Calculated properties

Formula, Symmetry, Case, Functional, Remark, Result
4H-SiC, -, "defect pair of nitrogen incorporated on the carbon sublattice and titanium incorporated on the silicon sublattice (N_C–Ti_Si), lowest-energy configuration for each charge state", DD-r²SCAN, not checked against measurements, "relaxation volume (charge +1, Fermi level at the valence band top) 2.2 Å³; relaxation volume (charge +1, Fermi level at the conduction band bottom) 2.7 Å³; slope of the formation energy with tensile biaxial strain in the (001) plane (charge +1, Fermi level at the valence band top) -147 meV/%; slope of the formation energy with tensile strain under uniaxial stress along [100] (charge +1, Fermi level at the valence band top, minimum over orientations) -76 meV/%; slope of the formation energy with tensile strain under uniaxial stress along [100] (charge +1, Fermi level at the valence band top, maximum over orientations) -25 meV/%"
CoAl, Pm-3m, "(211) surface, 16.1 Å slab, with a stepped cut in a cell of 4.88 × 7.98 Å, for the Co atom 1.17 Å below the outermost atom", r²SCAN, -, Bader charge -1.79 e; shortest Co-Al distance 2.363 Å
protolytic cleavage of a ligand from TaBr₅ by (CH₃)₂NNH₂ yielding Ta(CH₃N(CH₃)NH)Br₄ and HBr in the gas phase, -, -, transition-state theory with Eckart tunneling on PW6B95-D3(BJ)//ωB97X-D3(BJ), "the same calculation in ωB97M-V missed its lab check on rates; overstated, as the saddle lies below the reactants", "log10 of the rate constant in cm³ molecule⁻¹ s⁻¹ (100 °C, high-pressure limit) -15.1; log10 of the rate constant in cm³ molecule⁻¹ s⁻¹ (200 °C, high-pressure limit) -15.2; log10 of the rate constant in cm³ molecule⁻¹ s⁻¹ (300 °C, high-pressure limit) -15.2; log10 of the rate constant in cm³ molecule⁻¹ s⁻¹ (400 °C, high-pressure limit) -15.2"
amorphous SiO2 with one OH group to six Si (modelled as Si36O75H6), -, "reaction Si-O + H2S → Si-SH + H-O of one molecule with one Si-O bond, at one 1.59 Å bond picked as typical, with the attacked Si bonded to 4 O, and the leaving O to 2 Si at an angle of 172° to the bond", rev-vdW-DF2 on r²SCAN+rVV10 geometries, not checked against measurements; the glass is a bond-switching model, energy of the molecule beside the bond before it reacts (relative to the free gas and the empty glass) 0.33 eV
ScAl, Pm-3m, Pt on Al's site, PBEsol on r²SCAN geometries, not checked against measurements, solution energy (against bulk Pt and bulk Al) -1.23 eV
AlN, -, "antimony incorporated on the nitrogen sublattice (Sb_N), charge -1, spin 1/2, about Cs symmetry, nucleus: Al with 4 N at 1.90 to 1.94 Å, 3.24 Å from the atom with the most spin", DD-PBE0 on HSE06 geometries, the isotropic part lacks core polarization, isotropic ²⁷Al hyperfine coupling a 40.4 MHz; axial ²⁷Al hyperfine coupling b (A∥ = a + 2b) 1.15 MHz
reaction Ir(acac)3* → Ir(CH₃C(O)CC(CH₃)O)(acac)2* + H* on Ir(211) precovered with 2.2 B per nm², -, "1.82 nm² cell, acac: acetylacetonate", harmonic transition-state theory on RPBE//rev-vdW-DF2, "may be too fast, as any rise to the separated fragments isn't counted", log10 of the forward rate constant in s⁻¹ (200 °C) 3.6; log10 of the forward rate constant in s⁻¹ (300 °C) 5.3; log10 of the forward rate constant in s⁻¹ (400 °C) 6.5; log10 of the reaction probability per collision from the gas (300 °C) -15.9
polar orthorhombic (Pca21) HfO2 with N on 3.12% of the anion sites and compensating vacancies on 1.56% of the O sites, -, "(001) film at -2% biaxial strain, Hf32O61N2 cell", r²SCAN+rVV10, not checked against measurements, calculated band gap (counting any defect levels) 3.86 eV
pristine Ge(100) in the p(2×2) asymmetric-dimer structure, -, "band of the umbrella of CH3 bonded to N (mixed with the antisymmetric deformation of CH3 bonded to N; 8 modes per cell) at the reacting site after the step Hf(NMe2)4 → Hf(NMe2)3* + NMe2*, cell area 1.3 nm²", r²SCAN+rVV10, not checked against measurements; the product may have lower forms, "infrared intensity (per cell, field normal to the surface) 3.9 km/mol"
amorphous In-Ga-Zn oxide (In:Ga:Zn = 2:1:3), -, "O atom (bonded to 1 Ga and 3 Zn; 3.19 Å from the defect) at an O vacancy holding one H (charge +1; as H on metal; the missing O was bonded to 2 In and 1 Ga; nearest metals In at 2.1 Å, In at 2.3 Å, Ga at 2.7 Å, Zn at 3.0 Å and Ga at 3.2 Å)", HSE06 on r²SCAN geometries, such values missed their lab check; a learned potential made the glass; includes a lasting rearrangement of the glass, quadrupole coupling C_Q of ¹⁷O -3.25 MHz
antiferrodistortive SrTiO₃, -, "palladium incorporated on the titanium sublattice (Pd_Ti), charge -1, spin 1/2, about C1 symmetry, nucleus: Ti with 6 O at 1.80 to 2.06 Å, 3.91 Å from the atom with the most spin", r²SCAN on HSE06 geometries, not checked against measurements; some of the distortion may be the host's own, quadrupole coupling eQVzz/h of ⁴⁷Ti -25.9 MHz
amorphous SiO₂ terminated with 2.1 OSiMe3 and 2.1 OH per nm², -, "surface C atom (bonded to 3 H, and to C of the adsorbate; 1.2 Å above the adsorbate-free surface's top heavy atom) beside reacted benzaldehyde (turned into C8H9O (with CH3 from the slab, on Si)), coverage 0.69 × 10¹⁴ cm⁻²", r²SCAN ΔSCF on r²SCAN+rVV10 geometries, "its lab check passed, but had no case like this; one small patch, and a learned potential made the glass; the surface is metastable, as it has a lower form; other products may be lower", "core-level C 1s binding energy (from the vacuum level of the adsorbate-free surface, calibrated to one measured line) 289.77 eV"
Ni₂Si, Pnma, "vacancy-assisted lanthanum migration, Ni-substitutional, in a pair with V_Ni, axes chosen so that c > a > b", PBEsol on r²SCAN geometries, "not checked against measurements; the whole cell distorts, so it may depend on the cell's size; activation energies built on it missed their lab check", migration barrier (along [010]) 2.49 eV; upper bound on the migration barrier (in all three dimensions) 2.49 eV; top of the highest hop in which the guest moves (above the lowest guest-vacancy pair) 2.46 eV
LaNiO₃(001)/wz-GaN(0001)/LaNiO₃(001) heterostructure in short circuit with NiO₂ electrode termination at both interfaces, -, "N = 8 cation layers, cubic (Pm-3m) perovskite LaNiO₃ electrodes in-plane strained to the film, one domain", PBEsol on r²SCAN+rVV10 geometries, the same calculation in r2SCAN+rVV10 missed its lab check; an electrode reconstructed; an interface reacted; sensitive to spin; includes any change in the interface's bonding, change in the electron barrier on polarization switching (pointing away from the electrode minus toward it) 0.05 eV
reaction Ru(Me-amd)2(CO)2* → Ru(Me-amd)(CO)2* + Me-amd* on Ru(0001) precovered with 5.0 CH3 per nm², -, "1.59 nm² cell, Me-amd: N,N'-dimethylacetamidinate", harmonic transition-state theory on optB88-vdW//rev-vdW-DF2, "the same calculation in rev-vdW-DF2 missed its lab check on clean surfaces' barriers; any barrier to entering the layer is left out; DFT didn't follow the whole path; may be too fast, as any rise to the separated fragments isn't counted", "log10 of the reaction probability per collision from the gas (300 °C, if the layer doesn't block it) 0.0"
P at the Σ9 (111)/(1̄1̄5)[11̄0] ATGB of fcc Cu, -, area per solute atom of 1.00 nm², RPBE, only its sign in r2SCAN was checked against measurements, Rice-Wang change in the work of separation per solute atom (negative if embrittling) (solute at its most stable site on either fracture surface) -0.58 eV
wurtzite Al₀.₆₇Sc₀.₃₃N(0001) film sandwiched between Ti-terminated TiN(111) electrodes under short-circuit conditions, -, "8 cation planes thick, ordered alloy with zigzag chains of the rarer cation, rock-salt TiN strained to fit the film, single domain, with Al in place of the metal of the electrode's first plane at its top interface, polarized away from the top interface", RPBE on r²SCAN+rVV10 geometries, not checked against measurements; the electrode is strained by up to 5.6%; an interface reacted, out-of-plane electric field in the film (negative if it opposes the polarization) 6.2 MV/cm
CH₂CCHCO(a) → CHCCHCO(a) + H(a) on RuAl(110)-Al/Ru, -, -, rev-vdW-DF2, this method missed its lab check, activation barrier from the adsorbed reactant 0.08 eV
GaN, -, "defect pair of cadmium incorporated on the gallium sublattice and an interstitial hydrogen atom (Cd_Ga–Hᵢ), defect charge of 0", r²SCAN, -, Bader charge of N (one atom 0.7 Å from the defect's centre) -1.55 e; Bader charge of Ga (mean over 3 atoms 2.2 Å from the defect's centre) 1.61 e; Bader charge of N (mean over 4 atoms 3.1 Å from the defect's centre) -1.59 e; Bader charge of N (mean over 4 atoms 3.4 Å from the defect's centre) -1.62 e; Bader charge of Ga (mean over 3 atoms 4.0 Å from the defect's centre) 1.61 e
SiHI₂ + HBr abstraction channel of the gas-phase Br + SiH₂I₂ reaction, -, -, transition-state theory with Eckart tunneling on PW6B95-D3(BJ)//ωB97X-D3(BJ), "overstated, as the saddle lies below the reactants", "log10 of the rate constant in cm³ molecule⁻¹ s⁻¹ (100 °C, high-pressure limit) -9.6; log10 of the rate constant in cm³ molecule⁻¹ s⁻¹ (200 °C, high-pressure limit) -9.6; log10 of the rate constant in cm³ molecule⁻¹ s⁻¹ (300 °C, high-pressure limit) -9.7; log10 of the rate constant in cm³ molecule⁻¹ s⁻¹ (400 °C, high-pressure limit) -9.8"
monoclinic Ga₂O₃, -, "bromine incorporated on the oxygen sublattice (Br_O), O site, CN = 3 (Ga), d_avg = 1.91 Å, M = 1 μB (q = +2), 0 μB (q = +1)", HSE06 + one-dimensional multiphonon theory, "one charge is never the lowest (negative U); the host also self-traps holes; the repulsion is overstated; such values missed their lab check badly, and real capture can be far faster", direct multiphonon capture cross-section at 300 K (hole capture at charge +1) 6.4e-22 cm²; direct multiphonon capture cross-section at 450 K (hole capture at charge +1) 1.7e-20 cm²; direct multiphonon capture coefficient at 300 K (hole capture at charge +1) 3.9e-15 cm³/s; activation energy of the capture cross-section near 300 K (hole capture at charge +1) 0.23 eV
VP₂, C2/m, "r2SCAN-relaxed structure, b < c < a", r²SCAN, -, "product ρλ of resistivity and mean free path (constant mean free path, from the conductivity's mean over directions) 99.5 ×10⁻¹⁶ Ω m²"
Ge4Se3S, P-1, "Sn on S's site, an ordered alloy", HSE, a further charge may be stable; a lower state may be missing, lowest stable charge -2 e
glassy In₂O₃, -, "O atom (bonded to 4 In; 1.73 Å from the defect) at an O vacancy (charge +2; the missing O was bonded to 4 In; nearest metals In at 2.1 Å, In at 2.3 Å, In at 2.6 Å, In at 2.7 Å and In at 3.3 Å)", HSE06 on r²SCAN geometries, such values missed their lab check; a learned potential made the glass, quadrupole coupling C_Q of ¹⁷O 3.45 MHz
single interstitial Hf atom in a-Ta₃₉Al₁₄N₄₇, -, "geometry-optimized from the largest cavities, site average", r²SCAN, "not checked against measurements; a learned potential made the glass; an estimate, as the glass settled further at some sites", solution energy (against bulk Hf) -0.12 eV
Mo3Si, Pm-3n, Mn on Mo's site, PBEsol on r²SCAN geometries, -, magnetic moment of Mn 0.43 μB
Cl adatom adsorbed above the outer Se atomic plane of free-standing monolayer Janus 2H-WSSe, -, -, dielectric-dependent range-separated hybrid r²SCAN, such values missed their lab check, transition level above valence band (0/-1) 1.06 eV; transition level below conduction band (0/-1) 1.71 eV; transition level relative to the vacuum level (0/-1) -5.06 eV
a-In-Ga-O (cation ratio In:Ga = 1:1), -, "In atom (bonded to 6 O; to 7 O without the defect; 2.62 Å from the defect) at interstitial H (charge -1; as a hydroxyl; nearest metals Ga at 2.3 Å, Ga at 2.6 Å, In at 2.6 Å, Ga at 2.6 Å and In at 2.7 Å)", LAK on r²SCAN geometries, "such values missed their lab check, which had only other elements; a learned potential made the glass; metals trap two of the electrons, and in HSE06 such forms are almost never as stable as charge +1; includes a lasting rearrangement of the glass", quadrupole coupling C_Q of ¹¹⁵In -180 MHz
a-Ga-Zn-O (cation ratio Ga:Zn = 1:2), -, "O atom (bonded to 1 Ga and 2 Zn; 3.64 Å from the defect) at an O vacancy (charge +2; the missing O was bonded to 1 Ga and 2 Zn; nearest metals Ga at 1.9 Å, Zn at 2.6 Å, Zn at 3.0 Å, Ga at 3.0 Å and Zn at 3.6 Å)", r²SCAN, "not checked against measurements; a learned potential made the glass; without the cell's charged background, about 0.2 eV higher per unit of positive charge; with the core hole its sign may differ", initial-state O 1s binding-energy shift (relative to its element's mean in the defect-free film) -0.43 eV; initial-state O 1s binding-energy shift (relative to the same atom without the defect) -0.20 eV
amorphous oxide with a metal composition of In:Ga:Zn = 1:2:1, -, "Zn atom (bonded to 4 O; 3.53 Å from the defect) at an O vacancy (charge +2; the missing O was bonded to 2 Ga and 1 Zn; nearest metals Ga at 1.9 Å, Zn at 2.3 Å, Ga at 2.6 Å, Zn at 3.2 Å and Zn at 3.2 Å)", r²SCAN, such values missed their lab check; a learned potential made the glass, quadrupole coupling C_Q of ⁶⁷Zn 23.4 MHz; field-gradient asymmetry η 0.83
"initially bare Au(100), after adsorbing 3.0 H per nm²", -, 1.34 nm² cell, r²SCAN+rVV10, from a provisional projection, mean ICOHP of the intact back bonds to Au before the modification (surface Au bonded to 1 H of the added atoms) -0.71 eV; mean ICOHP of the intact back bonds to Au after the modification (surface Au bonded to 1 H of the added atoms) -0.64 eV
post-reaction complex for the gas-phase ligand metathesis Mo(CH₃)Cl₃ + Al(CH₃)₃ → Mo(CH₃)₂Cl₂ + Al(CH₃)₂Cl, -, total spin 1, ωB97X-D3(BJ), -, Al-Cl distance (bond that the reaction forms) 2.25 Å; Al-Cl Mayer bond order (bond that the reaction forms) 0.67